Simulation summary

At the DFT (PBEsol) level, the band of the rock of NH2 bonded to Si (mixed with the motion of the slab's own bonds; Si-N stretch of NH2 bonded to Si; 9 modes per cell) on α-cristobalite SiO$_{2}$(101) at a coverage of 4.9 NH$_{2}$ nm⁻² (1.6 nm² per periodic cell) (remark: not checked against measurements; one of several forms of this termination) shows an absolute IR intensity A per cell (E-field perpendicular to the surface) of 360 km/mol. According to DFT (PBEsol), the band of the Hf-N stretch of N bonded to two C and Hf (mixed with the rock of CH3 bonded to N; 2 modes per cell) at the reacting site after the step Si-H* + HfCp(NMe2)3 → Si-Hf(C5H5)(NMe2)2* + HNMe2 on Si(100)-(2×1) with the dangling bond of each dimer atom saturated by H (1.2 nm² per periodic cell) (remark: not checked against measurements; the product may have lower forms; rough, from few k-points) has a total in-plane IR intensity per cell (both components added) of 58 km/mol. At the DFT (PBEsol) level, the band of the O-H stretch of OH bonded to three Hf (one mode per cell) at the reacting site after the step O-H* + HfCl4 → O-HfCl3* + HCl on hydroxylated monoclinic HfO2(001), with 7.6 bridging OH per nm² (1.1 nm² cell) (remark: not checked against measurements; the product may have lower forms) shows an absolute IR intensity A per cell (E-field perpendicular to the surface) of 0.1 km/mol. According to DFT (PBEsol), the band of the antisymmetric deformation of CH3 bonded to Si (6 modes per cell) at the reacting site after the step O-H* + SiMe3(NMe2) → O-SiMe3* + HNMe2 on Ge(100)-(2×1):H,OH (one of each per dimer, OH at the same end of every dimer in a row) (1.3 nm² per periodic cell) (remark: not checked against measurements; the product may have lower forms) has an absolute IR intensity A per cell (E-field perpendicular to the surface) of 6.2 km/mol. At the r2SCAN+rVV10 level, the band of the rock of CH3 bonded to N (mixed with the skeletal bend at N bonded to two C and two Ru; Hf-N stretch of N bonded to two C and Hf; the 4th highest in wavenumber of 4 such; 2 modes per cell) at the reacting site after the step Hf(NMe2)4 → Hf(NMe2)3* + NMe2* on bare Ru(0001) (1.0 nm² cell) (remark: not checked against measurements; the product may have lower forms) shows an absolute IR intensity A per cell (E-field perpendicular to the surface) of 5.0 km/mol. According to DFT (PBEsol), the band of the bend of OH bonded to two Al (the 5th highest in wavenumber of 6 such; one mode per cell) on Al$_{2}$O$_{3}$ (amorphous, surface OH: 7.2 nm⁻²) (1.1 nm² per periodic cell) (remark: not checked against measurements; one small patch, and a learned potential made the glass; rough, from few k-points) has a total in-plane IR intensity per cell (both components added) of 340 km/mol. According to rev-vdW-DF2, the band of the rock of NH2 bonded to Si (2 modes per cell) at the reacting site before the step N-H* + SiMe3Cl → N-SiMe2Cl* + CH4 on (0001) surface of β-Si$_{3}$N$_{4}$ bearing 6.0 NH$_{2}$ and 6.0 NH per square nanometer (1.5 nm² per periodic cell) (remark: not checked against measurements; less sure, as it couples to atoms that were held) has an absolute IR intensity A per cell (E-field perpendicular to the surface) of 2.9 km/mol. According to DFT (PBEsol), the band of the Al-N stretch of NH2 bonded to Al (mixed with the motion of the slab's own bonds; one mode per cell) at the reacting site after the step N-H* + SiMe3(NMe2) → N-SiMe3* + HNMe2 on NH$_{2}$/H-terminated AlN(10-10) (one NH$_{2}$ on each surface Al, one H on each surface N) (0.9 nm² per periodic cell) (remark: not checked against measurements; the product may have lower forms) has an absolute IR intensity A per cell (E-field perpendicular to the surface) of 17 km/mol.